Computed values

* amorphous InGaZnO₄ generated with a cooling rate of 270 K/ps, O atom (bonded to 2 In, 1 Ga and 1 Zn at 1.82 to 2.25 Å), defect-free, quenched sample 8: HSE06 on r²SCAN geometries (remark: such values missed their lab check; a learned potential made the glass) ¹⁷O quadrupolar coupling constant C_Q -3.69 MHz
* In-Ga-O in the amorphous phase (In:Ga at. ratio 1:5), O atom (bonded to 1 In and 3 Ga; 3.99 Å from the defect) at an O vacancy holding one H (charge +1; as H on metal; the missing O was bonded to 3 Ga; nearest metals Ga at 1.8 Å, Ga at 1.8 Å, Ga at 2.2 Å, Ga at 3.5 Å and Ga at 3.9 Å): LAK on r²SCAN geometries (remark: such values missed their lab check; a learned potential made the glass) ¹⁷O quadrupolar coupling constant C_Q -3.96 MHz
* amorphous indium gallium zinc oxide with an atomic ratio of In:Ga:Zn = 1:3:6, O atom (bonded to 1 In, 1 Ga and 2 Zn; 3.05 Å from the defect) at an O vacancy (charge 0; the missing O was bonded to 1 In, 1 Ga and 1 Zn; nearest metals Ga at 1.7 Å, In at 1.8 Å, Zn at 2.5 Å, Zn at 3.3 Å and Zn at 3.5 Å): r²SCAN (remark: such values missed their lab check; a learned potential made the glass) ¹⁷O quadrupolar coupling constant C_Q 4.81 MHz, electric field gradient asymmetry parameter 0.71